DFT results

r²SCAN on HSE06 geometries gives Si_Al-V_N in wurtzite AlN [P6_3mc] (charge +1, spin 1/2, about Cs symmetry, nucleus: Al with 3 N at 1.87 to 1.89 Å, 3.2 Å from the atom with the most spin) (remark: the isotropic part lacks core polarization) an isotropic ²⁷Al hyperfine coupling a of 67.7 MHz and an axial ²⁷Al hyperfine coupling b (A∥ = a + 2b) of 7.80 MHz.